Simulation summary

HSE06 ΔSCF on r2SCAN+rVV10 geometries run on amorphous SiO2 with 4.1 OH per nm², C atom (in C9H24HfN3; bonded to 3 H and N; one of 3 alike) of the adsorbed product of the step O-H* + Hf(NEtMe)4 → O-Hf(NEtMe)3* + HNEtMe, coverage 0.69 per nm² (remark: its lab check passed, but had no case like this; one small patch, and a learned potential made the glass; the surface is metastable, as it has a lower form; the product may have lower forms) finished: binding energy E_b of the carbon 1s level with respect to the vacuum level of the surface without adsorbates (calibrated to one measured line) = 291.15 eV